a-InGaO (In:Ga = 1:2), In atom (with a share of the trapped electrons; neighbours O at 2.16, 2.20, 2.22 and 2.22 Å; nearest metal In at 2.87 Å; 2.96 Å from the defect) at an O vacancy holding one H (charge -1; as H on metal; the missing O was bonded to 1 In and 2 Ga; nearest metals Ga at 1.8 Å, In at 2.1 Å, Ga at 2.4 Å, In at 3.0 Å and Ga at 3.6 Å); HSE06 ΔSCF on r2SCAN geometries (remark: not checked against measurements; a learned potential made the glass; it may ionize in a larger cell; metals trap two of the electrons, and in HSE06 such forms are almost never as stable as charge +1; without the cell's charged background, about 0.2 eV higher per unit of positive charge); In 3d core-level binding energy shift relative to the In average in the defect-free film -0.55 eV
4H-SiC, Mg substituting for Si neighboring B substituting for Si (Mg_Si–B_Si), 4H polytype, charge 0, C1 symmetry, local vibrational mode: the 3rd highest of 3, mostly of atoms other than the defect's B, in a phonon gap; r²SCAN (remark: the ground state's spin is unsure); kinetic energy fraction of the mode localized on a C neighbor at 1.67 Å from the defect B 0.37; kinetic energy fraction of the mode localized on a C neighbor at 1.79 Å from the defect B 0.09; mode kinetic energy fraction on the defect B 0.08; kinetic energy fraction of the mode localized on a C neighbor at 1.75 Å from the defect B 0.08; fractional contribution to the mode kinetic energy from a C atom in the neighbourhood of the defect 0.04; fractional contribution to the mode kinetic energy from a Mg atom in the neighbourhood of the defect 0.03
a-GaZnO (Ga:Zn = 1:1), O atom (bonded to 1 Ga and 3 Zn; 3.24 Å from the defect) at an O vacancy holding two H (charge 0; as two H on metals; the missing O was bonded to 2 Ga and 1 Zn; nearest metals Ga at 1.8 Å, Ga at 1.9 Å, Zn at 2.4 Å, Zn at 2.6 Å and Ga at 3.4 Å); r²SCAN (remark: such values missed their lab check; a learned potential made the glass; includes a lasting rearrangement of the glass); C_Q(¹⁷O) 1.64 MHz; asymmetry parameter of the nuclear quadrupole interaction 0.59
monoclinic (P21/c) HfO2 with Lu on 6.25% of the cation sites and compensating vacancies on 1.56% of the O sites, clamped to the polar phase's (111) plane at +2% biaxial strain, in its own lowest orientation, one quasi-random Hf30Lu2O63 cell; HSE06 on r2SCAN+rVV10 geometries (remark: not checked against measurements); energy referenced to the polar Pca21 film 2.2 meV per formula unit
C on O's site with added H near the interface of amorphous HfO2 on amorphous InGaZnO4, 1.0 Å into the amorphous InGaZnO4 from interface 2; HSE (remark: one site in one model; the passivant doesn't stay bonded at the defect); net spin magnetic moment in charge state +5 0.00 Bohr magnetons
one Pt-for-Al substitution 2.9 Å deep in NiAl(100) with Al termination; r2SCAN+rVV10 on rescaled rev-vdW-DF2 geometries (remark: the same calculation in rev-vdW-DF2 missed its lab check on pure metals; the clean slab may be magnetic); formation energy of substitutional Pt on the Al site (referenced to the elemental solids) 0.25 eV
ferroelectric LiNbO3 (space group R3c), Ta substituting for Li (Ta_Li); DD-RSH-CAM (remark: spin-orbit coupling matters here, and is left out; less sure for a partly filled d or f shell); E_CBM - E(2+/3+) 0.85 eV
MoS2, recoiling Mo atom, 2H polytype, bonded to 6 S, 150-atom cell at 0 K, at r2SCAN+rVV10's lattice, kicked along [-1 0.52 0.48 0.11], 36° from pointing at a bonded neighbour, on a line that passes 0.9 Å from the Mo atom 3.0 Å ahead, one trajectory after a recoil of 32.6 eV; r2SCAN molecular dynamics; final number of molybdenum vacancies (V_Mo) 1; final number of sulfur vacancies (V_S) 0.00; number of surviving interstitials, off-site atoms and antisites 1; like-atom replacement count 0.00; final displacement of the primary knock-on atom 3.1 Å
gas-phase abstraction Pt(MeCp)(CH3)3 + O → Pt(MeCp)(CH2)(CH3)2 + OH; transition-state theory with Eckart tunneling on PW6B95-D3(BJ)//ωB97X-D3(BJ) (remark: not checked against measurements); log10 of the high-pressure-limit rate constant (cm³ molecule⁻¹ s⁻¹) at 100 °C -10.9; log10 of the high-pressure-limit rate constant (cm³ molecule⁻¹ s⁻¹) at 200 °C -11.2; log10 of the high-pressure-limit rate constant (cm³ molecule⁻¹ s⁻¹) at 300 °C -11.3; log10 of the high-pressure-limit rate constant (cm³ molecule⁻¹ s⁻¹) at 400 °C -11.4
amorphous InGaZnO_x (In/Ga/Zn molar ratio 2/1/1), In atom (neighbours O at 2.04, 2.09, 2.30 and 2.37 Å; H at 1.73 Å; nearest metal In at 3.34 Å; 1.73 Å from the defect) at an O vacancy holding two H (charge 0; as two H on metals; the missing O was bonded to 3 In; nearest metals In at 1.9 Å, In at 2.1 Å, In at 2.3 Å, In at 3.1 Å and Ga at 3.4 Å); r²SCAN (remark: such values missed their lab check, which had only other elements; a learned potential made the glass); ¹¹⁵In quadrupole coupling C_Q (eQV_zz/h) -379 MHz; asymmetry parameter of the nuclear quadrupole interaction 0.85
the aqueous cleavage of the Si-Si bond of SiF3-SiH2PH2 (a cluster model of phosphorus-doped silicon) by HF, 3 further explicit waters, etchant at 1 mol/L, associative path; DLPNO-CCSD(T)/CBS//B3LYP-D4 plus ωB97M-V/SMD solvation (remark: this method missed its lab check); Gibbs free energy barrier at 25 °C (largest rise from the reactants or any preceding minimum) 119.8 kJ mol⁻¹; log₁₀(k_TST/s⁻¹) per bond (25 °C, [etchant] = 1 M) -8.2
an adlayer of chd on Rh(100), 1.16 nm² cell, chd: 1,3-cyclohexadiene; r2SCAN+rVV10//rev-vdW-DF2 (remark: not checked against measurements; lies above a mixture of thinner and denser layers in rev-vdW-DF2); average adsorption energy per adsorbate at a coverage of 2.6 nm⁻² (negative if bound) -2.52 eV
wurtzite Zn0.67Mg0.33O(0001) film sandwiched between Si-terminated NiSi2(111) electrodes under short-circuit conditions, 8 cation planes thick, ordered alloy with zigzag chains of the rarer cation, fluorite-type NiSi2 strained to fit the film, abrupt single-domain model, planes counted from the interface that the polarization points away from; r2SCAN+rVV10 (remark: not checked against measurements); average cation charge from Bader analysis in cation layer 7 1.40 e; average cation charge from Bader analysis in cation layer 8 1.23 e
splitting of adsorbed C2 into 2 adsorbed carbon atoms on the (0001) face of Ti5Si3 terminated by silicon and titanium; harmonic transition-state theory on RPBE//rev-vdW-DF2 (remark: the program warned about an electronic state; an adsorbed atom has sunk below the surface); lg(k_fwd/s⁻¹) at 200 °C 9.6; lg(k_fwd/s⁻¹) at 300 °C 10.2; lg(k_fwd/s⁻¹) at 400 °C 10.7; 300 °C reverse rate constant per site at unit coverages, log10(k/s⁻¹) -19.8
gaseous SnBr2, name: tin dibromide; binary-encounter-Bethe (BEB) theory on G0W0 levels//ωB97X-D3(BJ) (remark: not checked against measurements); total EI cross section (10 eV) 0.0607 Å²; total EI cross section (12 eV) 1.17 Å²; total EI cross section (15 eV) 3.80 Å²; total EI cross section (20 eV) 7.32 Å²; total EI cross section (30 eV) 11.2 Å²; total EI cross section (50 eV) 13.3 Å²
cubic Y2O3, O-site vacancy neighboring Ge substituting for Y (V_O–Ge_Y), charge 0, spin 1/2, on the Y site with 6 O at a mean 2.28 Å, about C1 symmetry, nucleus: Y with 5 O at 2.17 to 2.31 Å, 3.71 Å from the atom with the most spin; PBEsol on HSE06 geometries (remark: this charge is never the stable one); Voronoi spin population of the atom 0.098 electrons